{"formula": "SnWO₅", "sg": "Pmn2₁", "case": "[001] axis strained uniaxially by -3.6%", "xc": "GGA-PBEsol", "average volume per atom [Å^3/atom]": 13.8}
{"formula": "VNbC", "sg": "P3m1", "xc": "AM05", "average volume per atom [Å^3/atom]": 12.2}
{"formula": "NbWSe₄", "sg": "Cmmm", "xc": "LDA", "density of electronic states g(E) within roughly 0.2 eV on either side of the Fermi level [states/eV per atom]": 0.696}
{"formula": "2H-carborundum", "case": "pressurized to 10 GPa", "xc": "B3PW91", "theoretical minimum direct band gap [eV]": 5.672, "experiment": "SiC (3C, F-43m) at ambient pressure: smallest direct gap 5.8 eV (X5v-X1c critical point transition, assigned with band calculation, reflectivity)"}
{"formula": "defect chalcopyrite zinc indium selenide", "xc": "GGA-PBE", "density [g/cm³]": 5.102, "average nearest-neighbor distance ⟨d_NN⟩ [Å]": 2.543, "lattice parameter along the a axis [Å]": 5.812, "unit-cell parameter c [Å]": 11.77, "average nearest-neighbor distance at the 4-coordinate Zn site [Å]": 2.505, "experiment": "density 5.44 g/cm³ (defect chalcopyrite), a = 5.711, c = 11.42 Å (defect chalcopyrite, 298 K)"}
{"formula": "W₂MoO₉", "sg": "P3̄m1", "case": "uniaxial ε_[0001] = +1.6%, ε_⊥ = 0", "xc": "GGA-PBE", "remark": "doubtful: the gap is so narrow that the bands may be inverted", "hole effective mass (harmonic mean over directions) [mₑ]": 1.712}
{"formula": "ordered Zr₀.₅Ti₀.₅O₂", "sg": "P4̄m2", "case": "pressurized to 6 GPa", "xc": "GGA-PBEsol", "lowest zone-centre optic mode frequency (negative when imaginary) [cm⁻¹]": -137.5}
{"formula": "ZrWO4", "sg": "Pc", "xc": "PET-OMat-S (machine-learned potential)", "bulk modulus [GPa]": 214}